Computed values

Al5PAsSb3 (space group R3m)
functional: GGA-PBEsol
average volume per atom: 26.0 Å^3/atom

Al3P2As (space group Imm2)
functional: PET-MAD-S 1.6+D3(BJ) (machine-learned potential)
θ_D from the mean sound velocity: 477.6 K

CuAu-type GaInP2
functional: r²SCAN
average volume per atom: 22.9 Å^3/atom

Al3Hg3Sb3SO2 (space group Cm)
functional: HSE
electron effective mass m*: 0.26 m_0

InGa3Sb4 (space group P3m1)
functional: HSE12
theoretical E_g^dir: 0.516 eV
experimental value: Ga0.75In0.25Sb (alloy, F-43m): band gap 0.5 eV (polycrystal, 300 K, electrical and optical)

Ga2CuAgO4 (space group P-6m2)
functional: LDA
remark: without LO-TO splitting
highest optical phonon frequency at Γ: 760 cm-1

ReW2Ta2 (space group I4mm)
functional: HSE
frequency of the lowest Γ-point optical mode (negative values denote imaginary frequencies): 104.1 cm-1

Rh3AsP (space group I212121)
functional: GGA-PBEsol
average volume per atom: 14.4 Å^3/atom

Mg2CdZnSe4 (space group R3m)
functional: MACE-MPA-0 (machine-learned potential)
formation energy: -0.84 eV atom⁻¹

AlNiCoTi (space group F-43m)
functional: RPA@PBEsol
remark: doubtful: it includes the strain energy of another functional's geometry
formation energy: -0.55 eV atom⁻¹

ZrHfGe2O8 (space group I-4m2)
functional: r²SCAN
remark: without LO-TO splitting
highest optical phonon frequency at Γ: 915 cm-1

InCd2NaSe3S (space group Cm)
functional: GGA-PBEsol
formation energy: -0.68 eV atom⁻¹